Computed values

reaction Ir(EtCp)(chd)* → Ir(EtCp)* + chd* on Ir(100), chd: 1,3-cyclohexadiene / optB88-vdW//rev-vdW-DF2 (remark: the same calculation in rev-vdW-DF2 missed its lab check; an adsorbed state has a lower form, perhaps behind a barrier; a much lower path may exist; DFT didn't follow the whole path) / transition-state energy relative to the adsorbed reactant: 2.63 eV
the reaction RhCl(CO)* → Rh(CO)* + Cl* on Rh(100) / r2SCAN+rVV10//rev-vdW-DF2 (remark: the same calculation in rev-vdW-DF2 missed its lab check) / transition-state energy relative to the adsorbed reactant: 0.09 eV
Ti(C6H6)2* → Ti(C6H6)* + C6H6* on Si/Ti-terminated Ti5Si3(0001) / rev-vdW-DF2 (remark: this method missed its lab check) / transition-state energy relative to the adsorbed reactant: 0.71 eV / apparent activation energy relative to the gas-phase reactant: -1.86 eV
the reaction Al(hfac)Cl2* → AlCl2* + hfac* on Al/Cu-terminated η2-CuAl(001) (axes b < c < a), hfac: hexafluoroacetylacetonate / rev-vdW-DF2 (remark: this method missed its lab check) / transition-state energy relative to the adsorbed reactant: 1.51 eV / apparent activation energy relative to the gas-phase reactant: -1.63 eV
reaction AlH(CH3)2* → AlH(CH3)* + CH3* on Al/Ni-terminated NiAl(110) precovered with 3.0 Me-amd per nm², 1.64 nm² cell, Me-amd: N,N'-dimethylacetamidinate / rev-vdW-DF2 (remark: this method missed its lab check on clean surfaces' barriers; the barrier may be too high, as the path starts above the reactants' lowest state; the layer rearranges into a higher form than its reference, and a lower one may exist) / transition-state energy relative to the adsorbed reactant: 0.60 eV / Ea of the reverse step, with the products adsorbed apart as the reference: 1.00 eV / apparent activation energy relative to the gas-phase reactant: -0.35 eV
reaction MoCp(CO)2(NO)* → Mo(CO)2(NO)* + (Cp)* on Mo(110) precovered with 9.1 NH per nm², cell cross-section 1.75 nm^2 / r2SCAN+rVV10//rev-vdW-DF2 (remark: the same calculation in rev-vdW-DF2 missed its lab check on clean surfaces' barriers; the layer has a lower arrangement that the search missed; the layer rearranges into a higher form than its reference, and a lower one may exist; a lower path may have been missed; DFT didn't follow the whole path) / transition-state energy relative to the adsorbed reactant: 4.55 eV / apparent activation energy relative to the gas-phase reactant: -1.38 eV
the reaction Co(iPr-dad)2* → Co(CH3CH(CH3)NCHCNCH(CH3)CH3)(iPr-dad)* + H* on Si-terminated CoSi2(111) precovered with 5.4 Cl per nm², 1.49 nm² cell, iPr-dad: 1,4-diisopropyl-1,4-diazabutadiene / r2SCAN+rVV10//rev-vdW-DF2 (remark: the same calculation in rev-vdW-DF2 missed its lab check on clean surfaces' barriers; the barrier may be too high, as the path starts above the reactants' lowest state) / transition-state energy relative to the adsorbed reactant: 0.77 eV / change in transition-state energy from the clean surface, with both energies relative to the gas: -0.11 eV
reaction Mo(C6H6)2* → Mo(cyclo[CCHCHCHCHCH])(C6H6)* + H* on Si-terminated tetragonal MoSi2(112) precovered with 4.8 I per nm², cell cross-section 1.65 nm^2 / rev-vdW-DF2 (remark: this method missed its lab check on clean surfaces' barriers; includes a transfer of charge that depends on the cell, and is probably overstated; the surface itself rearranges; the layer rearranges into a higher form than its reference, and a lower one may exist; only an estimate, as no saddle converged) / transition-state energy relative to the adsorbed reactant: 1.35 eV
reaction Ni(CH2CHCH2)(Cp)* → Ni(Cp)* + CH2CHCH2* on Ni/Si-terminated NiSi(111) precovered with 1.7 CH2CHCH2 per nm², cell cross-section 1.16 nm^2 / RPBE//rev-vdW-DF2 (remark: only an estimate, as no saddle converged) / transition-state energy relative to the adsorbed reactant: 0.38 eV / apparent activation energy relative to the gas-phase reactant: 0.11 eV
CH3OH* → CH3* + OH* on the Ru(10-15) surface with 1.8 PhEt nm⁻² preadsorbed, 1.69 nm² cell, PhEt: ethylbenzene / r2SCAN+rVV10//rev-vdW-DF2 (remark: the same calculation in rev-vdW-DF2 missed its lab check on clean surfaces' barriers; only an estimate, as no saddle converged) / transition-state energy relative to the adsorbed reactant: 1.65 eV / Ea of the reverse step, with the products adsorbed apart as the reference: 3.19 eV / apparent activation energy relative to the gas-phase reactant: 0.87 eV
CH3NH2* → CH2NH2* + H* on D0₂₃-ZrAl3(110), Al-terminated / r2SCAN+rVV10//rev-vdW-DF2 (remark: the same calculation in rev-vdW-DF2 missed its lab check) / transition-state energy relative to the adsorbed reactant: 1.62 eV / apparent activation energy relative to the gas-phase reactant: 0.37 eV
CH3C(CH)C(CH)CH3(ads) → CH3C(C)C(CH)CH3(ads) + H(ads) on RuAl(110) with mixed Al/Ru termination / r2SCAN+rVV10//rev-vdW-DF2 (remark: the same calculation in rev-vdW-DF2 missed its lab check; the slab's lower magnetic state isn't used) / transition-state energy relative to the adsorbed reactant: 0.13 eV
decomposition of Al(Me-amd)(CH3)* to Al(CH3)* + Me-amd* on the Al-terminated (10-11) face of Ni2Al3, Me-amd: N,N'-dimethylacetamidinate / optB88-vdW//rev-vdW-DF2 (remark: the same calculation in rev-vdW-DF2 missed its lab check) / transition-state energy relative to the adsorbed reactant: 0.84 eV
decomposition of adsorbed cyclic CH2CHCHCH2CHCHCHCH into adsorbed cyclic CCH2CHCHCHCHCH2CH plus adsorbed H on θ-CuAl2(101) with Al/Cu termination / r2SCAN+rVV10//rev-vdW-DF2 (remark: the same calculation in rev-vdW-DF2 missed its lab check; the surface itself rearranges) / transition-state energy relative to the adsorbed reactant: 1.13 eV
bond scission in adsorbed SiBrCH3 yielding SiCH3* + Br* on the Si/Ti-terminated (131) plane of the C54 polymorph of TiSi2 (Miller indices for a < b < c) / rev-vdW-DF2 (remark: this method missed its lab check) / transition-state energy relative to the adsorbed reactant: 0.05 eV
reaction HfHCp(NH)Cl* → HfH(NH)Cl* + (Cp)* on Hf/N-terminated HfN(100) / r2SCAN+rVV10//rev-vdW-DF2 (remark: the same calculation in rev-vdW-DF2 missed its lab check; a much lower path may exist) / transition-state energy relative to the adsorbed reactant: 1.72 eV
CHCHCCHCH2CHC* → CCHCH2CHCCHC* + H* on Pt(111) / rev-vdW-DF2 (remark: this method missed its lab check) / transition-state energy relative to the adsorbed reactant: 0.85 eV
MoOBr* → MoO* + Br* on the Si-terminated Mo5Si3(110) surface / rev-vdW-DF2 (remark: this method missed its lab check; the barrier may be too low, as DFT didn't follow the whole path) / transition-state energy relative to the adsorbed reactant: 1.19 eV
the reaction HI* → H* + I* on Al/Ir-terminated IrAl(110) precovered with 4.9 I per nm², 1.02 nm² cell / RPBE//rev-vdW-DF2 (remark: the reactant is unbound in this method, so this means little) / transition-state energy relative to the adsorbed reactant: 0.18 eV
the reaction SiH2I2* → SiH2I* + I* on Co/Si-terminated CoSi(100) precovered with 1.9 (EtCp) per nm², 1.56 nm² cell / optB88-vdW//rev-vdW-DF2 (remark: the same calculation in rev-vdW-DF2 missed its lab check on clean surfaces' barriers; it may split as it lands; the barrier may be too low, as DFT didn't follow the whole path) / transition-state energy relative to the adsorbed reactant: 0.69 eV
reaction Ni(Me-amd)* → Ni* + Me-amd* on Si-terminated NiSi2(111) precovered with 5.2 Cl per nm², 1.15 nm² cell, Me-amd: N,N'-dimethylacetamidinate / RPBE//rev-vdW-DF2 / transition-state energy relative to the adsorbed reactant: 1.70 eV / Ea of the reverse step, with the products adsorbed apart as the reference: 1.76 eV
reaction SiHI3* → SiHI2* + I* on Ni-terminated δ-Ni2Si(100) (axes b < a < c) precovered with 2.9 PF3 per nm², cell cross-section 1.05 nm^2 / RPBE//rev-vdW-DF2 (remark: the layer rearranges into a higher form than its reference, and a lower one may exist; an adsorbate has partly split; an adsorbed state may be short-lived) / transition-state energy relative to the adsorbed reactant: 0.25 eV
WI2* → WI* + I* on W(110) / RPBE//rev-vdW-DF2 (remark: a bond is so stretched that an adsorbate may be little more than its pieces; the barrier may be too low, as DFT didn't follow the whole path) / transition-state energy relative to the adsorbed reactant: 0.11 eV
TaN(10-11) surface reaction Ta(NH2)I4* → Ta(NH2)I3* + I* (ε phase, N-terminated slab) / rev-vdW-DF2 (remark: this method missed its lab check) / transition-state energy relative to the adsorbed reactant: 0.06 eV